DFT results

crystal  space group  case  theory  remark  surface energy per unit area [J/m2]
hexagonal AlAu(0001) surface  P63/mcm  7.1 Å thick film  r2SCAN  -  1.04
WN2  P6422  (11-20) surface, 9.7 Å film  PBEsol  -  2.57
tetragonal AlPtY2(110) surface  P4/mmm  5.0 Å thick film  MACE-MPA-0 (machine-learned potential)  -  0.90
Zr4TiZn5  P4/mmm  (110) surface, 6.9 Å film  r2SCAN+D3(BJ)-ATM  -  2.04
CaCu2GeS4  I-42m  (100) surface, 14.5 Å film  r2SCAN+rVV10  -  0.82
tetragonal BaLa2Zn3(110) surface  P4/mmm  5.3 Å thick film  r2SCAN+SOC  doubtful: it includes the strain energy of another functional's geometry  0.72
tetragonal CuHfPdPt(100) surface  I-4m2  9.9 Å thick film  PBEsol  -  2.35
tetragonal Cr5W4(110) surface  I4/mmm  12.6 Å thick film  r2SCAN  -  3.23